Computed values

| Crystal | System | Theory | Remark | Initial-state O 1s core-level binding energy shift relative to the O average in the defect-free film [eV] | Change in the atom's initial-state O 1s binding energy on introducing the defect [eV] |
|---|---|---|---|---|---|
| non-crystalline InGaZnO<sub>4</sub> formed by cooling at 270 kelvin per picosecond | O atom (bonded to 2 Ga and 1 Zn; 2.70 Å from the defect) at an O vacancy holding one H (charge +1; as H on metal; the missing O was bonded to 1 In, 1 Ga and 2 Zn; nearest metals Ga at 1.9 Å, In at 2.2 Å, Zn at 2.3 Å, Zn at 2.5 Å and Zn at 3.6 Å) | r2SCAN | not checked against measurements; a learned potential made the glass; includes a lasting rearrangement of the glass; without the cell's charged background, about 0.2 eV higher per unit of positive charge; with the core hole its sign may differ | -0.48 | 0.01 |